Computed values

Ni$_2$PdSi (Cmcm) | r²SCAN | reflectivity (450 nm) 50 % | reflectivity (550 nm) 55 % | reflectivity (633 nm) 58 % | reflectivity (650 nm) 58 %
Cd$_2$F$_6$Ni (P4$_2$/mnm) | r2SCAN+U | E$_f$ -2.40 eV per atom
Zr2Ni2Bi (P4/mbm) | r²SCAN | ε$_2$^inter(3 eV) 17 | ε$_2$^inter(5 eV) 9.3
Hf6ZnIn2 (P-62m) | r²SCAN | ρλ along the worst axis 63.3 ×10⁻¹⁶ Ω m²
Ba2HgThS5 (Cmc21) | r2SCAN+rVV10 | energy above the convex hull 20 meV atom⁻¹ | E$_{coh}$ per atom 4.95 eV per atom | calculated density 5.87 g cm⁻³ | ΔE$_f$ with SOC -1.958 eV per atom
Ag$_3$Bi$_2$Cs$_2$Rb (R-3m) | r2SCAN+rVV10 | electron band mass 0.38 m₀
VCu4Zn5 (P4/mmm) | r²SCAN | Cu–Zn nearest-neighbor distance 2.56 Å | nearest-neighbour spacing d(V–V) 2.68 Å
NiRu4Ir7 (P-1), 193Ir Mössbauer spectrum | r²SCAN | average Mössbauer isomer shift (IS) referenced to iridium metal 0.60 mm/s